Calculated properties

compound	symmetry	case	method	result
Ba3CoO5	I4/mcm	-	DFT-HSE06	calculated band gap 2.06 eV
MgAl2Se4	R-3m	Br dopant on a Se site	the study of a defect in HSE06 (with r2SCAN+rVV10's lattice and size correction)	defect's acceptor level by HSE06, above the valence-band top 1.91 eV; defect's deepest level by HSE06, from the nearer band edge 0.20 eV; Br's donor level below the conduction-band bottom, by HSE06 0.20 eV